Computed values

Within DFT (r2SCAN), orthorhombic PtSr2 (Pnnm) is found to have a states at the Fermi level of 0.26 per eV per atom.